At the DFT-r2SCAN level, Ni2ZnAl2 (P-3m1) shows a volume of 13.5 A^3/atom.